Simulation summary

Formula	Symmetry	Case	Functional	Remark	Result
BaThBr6	Pmma	La substitutional on Th (La_Th), 1 in 4	r2SCAN+D3(BJ)	-	substitution energy 1.16 eV
ZrMoN2	P-6m2	(11-20) slab, 8.8 Å film	DFT (PBEsol)	-	work function 3.84 eV
ZrSn2GeSi2N8	Pm	-	PET-OMat-S (machine-learned potential)	-	formation energy -0.44 eV/atom
Ga3PAsSb	P3m1	neutral Cu at an interstitial site (Cu_i), 24-atom cell, from the pure elements	DFT (PBEsol)	doubtful	formation energy 1.57 eV